hexagonal F8K3Ta (No. 186) by r²SCAN+SOC -> valence spin splitting 0.00 meV, conduction spin splitting 0.00 meV
C12H30IN6NaO6 (R-3) by r²SCAN+SOC -> valence spin splitting 0.00 meV, valence spin splitting coefficient α 0.00 eV Å, conduction spin splitting 0.00 meV, conduction spin splitting coefficient α 0.00 eV Å